First-principles data

With r2SCAN molecular dynamics, we obtain for one impact of a neutral 25 eV Cl atom on (2×1)-reconstructed silicon (100) surface with one chlorine atom bonded to each dimer atom (normal-incidence trajectory, lateral offset 1.91 Å from Si (1.2 Å below top) and 0.14 Å from Si (2.5 Å below top), T = 0 K, depths from the top host atom (positive into the slab)) (remark: one trajectory, not a mean) a change in potential energy ΔU at t = 545.4 fs of 7.39 eV.